Calculated properties

orthorhombic Rb$_{3}$BiBr$_{6}$ (Pnma, #62)
functional: r2SCAN+rVV10
formation energy from the elements: -1.6 eV atom⁻¹

trigonal AlSnO$_{3}$ (P$\bar{3}$1m, #162)
functional: r²SCAN
elastic modulus c$_{11}$: 254 GPa
elastic modulus c$_{12}$: 82.5 GPa
elastic modulus c$_{13}$: 57.6 GPa
elastic modulus c$_{33}$: 172 GPa
elastic modulus c$_{44}$: 25.3 GPa
elastic modulus c$_{15}$: -12.6 GPa

tetragonal Hf$_{2}$NbRh (P4/mmm, #123)
functional: r²SCAN
average Bader charge of Hf: 1.10 e
average Bader charge of Nb: -0.45 e
average Bader charge of Rh: -1.75 e

orthorhombic Cr$_{2}$Se$_{2}$BrCl (Pmm2, #25)
functional: r2SCAN+rVV10
average Bader volume per Cr atom: 10.3 Å³
average Bader volume per Se atom: 26.4 Å³
average Bader volume per Br atom: 33.1 Å³
average Bader volume per Cl atom: 28.4 Å³